DFT results

When rhombohedral ZrRu2CaO6 (space group R32) is calculated with DFT (PBEsol), the DOS within ~0.2 eV of E_F is 0.552 states/eV per atom, the near-E_F spin polarization is -43.41 % and the max. atomic spin moment m_s is 0.528 Bohr magnetons. We ran PBE+D3(BJ) on CsCl-type LiAu (space group Pm-3m) (+3% shear strain between [001] and [110]) and found that its DOS within ~0.2 eV of E_F is 0.266 states/eV per atom, its energy relative to the unstrained structure is 2.220 meV/atom and its τ is 1.623 GPa. When orthorhombic VZrSi2 (space group Immm) (in the TiVSi2 lattice) is calculated with DFT (PBEsol), the DOS within ~0.2 eV of E_F is 0.611 states/eV per atom and the average Fermi velocity is 4.693 10⁵ m/s. When InGa2AsBi2 (space group Cm) (on the lattice of InAl2AsBi2) is calculated with DFT (r2SCAN), the DOS within ~0.2 eV of E_F is 0.050 states/eV per atom. When tetragonal SnMn6GeC2 (space group P4/mmm) (-4.5% (001) biaxial strain, out-of-plane dimension fixed) is calculated with DFT (PBEsol), the DOS within ~0.2 eV of E_F is 0.644 states/eV per atom, the near-E_F spin polarization is -35.59 %, the max. atomic spin moment m_s is 1.002 Bohr magnetons, the energy relative to the unstrained structure is 99.58 meV/atom and the average in-plane stress (σ_xx + σ_yy)/2 (tensile > 0) is -36.56 GPa. When orthorhombic MoNbO5 (space group Amm2) (biaxial ε_∥ = -2.25%, (001) plane) is calculated with DFT (PBEsol), the DOS within ~0.2 eV of E_F is 0.294 states/eV per atom, the near-E_F spin polarization is -5.60 %, the energy relative to the unstrained structure is 18.17 meV/atom and the average in-plane stress (σ_xx + σ_yy)/2 (tensile > 0) is -10.19 GPa. When Hf2ZrTi2N5 (space group Imm2) (+2% biaxial strain in the (001) plane) is calculated with DFT (PBEsol), the DOS within ~0.2 eV of E_F is 0.371 states/eV per atom, the energy relative to the unstrained structure is 13.79 meV/atom and the average in-plane stress (σ_xx + σ_yy)/2 (tensile > 0) is 10.07 GPa. We ran DFT (PBE) on hcp zirconium and found that its DOS within ~0.2 eV of E_F is 1.016 states/eV per atom.